Simulation summary

amorphous In-Ga-Zn oxide (In:Ga:Zn = 1:1:2), Ga atom (neighbours O at 1.85, 1.86, 1.87 and 1.90 Å; nearest metal Zn at 3.00 Å; 4.74 Å from the defect) at an O vacancy (charge +1; the missing O was bonded to 1 Ga and 2 Zn; nearest metals Ga at 1.8 Å, Zn at 2.0 Å, Zn at 2.4 Å, Zn at 3.5 Å and Zn at 3.7 Å) by HSE06 on r²SCAN geometries (remark: not checked against measurements; a learned potential made the glass; this method's Ga and In couplings were 30 to 70% too small in two measured radicals; the isotropic part lacks core polarization; this form is never the stable one in HSE06) → isotropic ⁶⁹Ga hyperfine coupling 23.1 MHz, principal ⁶⁹Ga hyperfine value (smallest in size) 21.7 MHz, principal ⁶⁹Ga hyperfine value (middle in size) 21.7 MHz, principal ⁶⁹Ga hyperfine value (largest in size) 25.9 MHz
CH3N(CH3)CH2CHN(CH3)CH3 adsorbed on Ni-terminated δ-Ni2Si(100) (axes b < a < c) by optB88-vdW//rev-vdW-DF2 (remark: the same calculation in rev-vdW-DF2 missed its lab check) → formation energy (against CH4(g), NH3(g) and H2(g)) 3.86 eV
wurtzite AlN [No. 186], H_i–Y_Al pair, lowest-energy configuration for each charge state by HSE06 hybrid DFT (remark: not checked against measurements) → relaxation volume (charge -1, Fermi level at the valence band top) 16.2 Å³, relaxation volume (charge -1, Fermi level at the conduction band bottom) 9.2 Å³, slope of the formation energy with tensile biaxial strain in the (001) plane (charge -1, Fermi level at the valence band top) -434 meV/%, slope of the formation energy with tensile strain under uniaxial stress along [100] (charge -1, Fermi level at the valence band top, minimum over orientations) -174 meV/%, slope of the formation energy with tensile strain under uniaxial stress along [100] (charge -1, Fermi level at the valence band top, maximum over orientations) -114 meV/%
Al2 O3 (0001) [No. 167], corundum phase, O atom 0.14 Å beneath the top atom of a relaxed 1×1 slab (17.3 Å thick) with two Al-terminated surfaces, cleaved between layers separated by 0.48 Å by r2SCAN meta-GGA → outward displacement from the bulk site 0.00 Å, lateral displacement from the bulk site 0.08 Å, Bader charge -1.65 e, shortest O-Al distance 1.688 Å
the reaction cyclo[CH2CH2CHCHCH]* → CpH* + H* on Ru(10-11) by optB88-vdW//rev-vdW-DF2 (remark: not checked against measurements) → reaction energy (each species adsorbed separately) -0.52 eV
polar orthorhombic (Pca21) HfO2 with La on 6.25% of the cation sites and Nb on 6.25% of the cation sites, (001)-oriented film at 0% biaxial strain, single Hf28La2Nb2O64 special quasirandom structure by r²SCAN+rVV10 → volume per cation site 33.78 Å³, mean polar displacement of the anions from their fluorite sites 0.279 Å, mean in-plane stress (positive if tensile) 0.0 GPa
gaseous FeCp(SiH3)(CO), name: carbonyl(cyclopentadienyl)(silyl)iron by ωB97M-V without VV10//ωB97X-D3(BJ) → dipole moment 2.69 D
o-ZrO2 (Pca21) with 6.25 cation % La filled layer by layer into adjacent cation planes stacked along [001] and compensating vacancies at 1.56% of the O positions, mechanically free Zr30La2O63 cell, single-domain switching, spacer layers turning polar and polar layers nonpolar by r²SCAN+rVV10 → mean travel of the anions relative to the cations 0.555 Å, effective charge of an anion over its travel -1.97 e
perovskite CaTiO3 with 2 La for Ca and 2 Sc for Ti in 8 formula units, one quasi-random cell, stress-free, space group P1, pseudocubic axes a ≤ b ≤ c by DFT-LDA (remark: not checked against measurements; the perovskite cell's tilts and polarity may come from its cation order; functionals disagree on how polar it is; the cell is polar, so this may be a frozen ferroelectric's response; includes local shifts around the defects) → ionic polarization from formal charges 3.8 μC/cm²
O1 Zn1 [No. 186], gallium replacing zinc at the prismatic stacking fault on the (11-20) plane, displacement vector 1/2[1-101], charge state +1 by PBEsol on r²SCAN geometries (remark: not checked against measurements) → segregation energy (on the site nearest the fault plane, negative if bound) 0.040 eV, segregation energy (on the lowest site near the fault, negative if bound) -0.076 eV
AlOF (amorphous), reaction Al* + 3 F* + 3 HBr(g) → Al vacancy + AlBr3(g) + 3 HF(g) at a top Al atom (originally bonded to 4 F and 2 O), after surface restructuring, in a cell of 1.39 nm² by ωB97M-V//r²SCAN+rVV10 (remark: r2SCAN+rVV10 missed its lab check on which materials etch; one site of one small amorphous model) → overall reaction energy per atom removed 6.05 eV
perovskite SrTiO3 with 1 Ba for Sr in 4 formula units, (110) film clamped to the lattice of SrRuO3, space group Pmm2, pseudocubic axes a ≤ b by DFT-LDA (remark: the same calculation in PBEsol on the r2SCAN+rVV10 structure missed its lab check; functionals give different space groups; for one orientation of the dopants) → optical permittivity along a 6.32, optical permittivity along b 6.32, optical permittivity along c 6.41
CH4 adsorbed on Co(0001) by r²SCAN+rVV10//rev-vdW-DF2 (remark: the same calculation in rev-vdW-DF2 missed its lab check on binding energies) → harmonic free energy of adsorption at 10 Pa (200 °C) 0.64 eV, harmonic free energy of adsorption at 10 Pa (300 °C) 0.79 eV, harmonic free energy of adsorption at 10 Pa (400 °C) 0.93 eV
removal of one fluorine atom from an isolated S2F2 molecule to leave SSF, parent molecule: disulfur difluoride by PBE0-D3(BJ)//ωB97X-D3(BJ) (remark: not checked against measurements) → bond dissociation energy at 0 K 3.09 eV
Hf0.5Zr0.5O2 in the monoclinic P21/c structure with 1.56% O-site vacancies, uncompensated, 0% biaxial strain relative to the polar phase's (001) plane, lowest-energy orientation for this phase, one Hf16Zr16O63 SQS cell by r²SCAN+rVV10 → volume per cation site 34.31 Å³, mean in-plane stress (positive if tensile) -0.8 GPa
pair of neutral Zn and In atoms in vacuum, most stable electronic state found within the spin-unrestricted approach by scalar-relativistic r²SCAN → expectation value of S² (2.2 Å apart) 0.76, expectation value of S² (2.4 Å apart) 0.76, expectation value of S² (2.6 Å apart) 0.76